DFT results

When a (10-10) slab of Co3Al2Si (cobalt aluminum silicide) (space group P-3m1, trigonal) is calculated with r²SCAN, the surface energy is 2.38 J/m².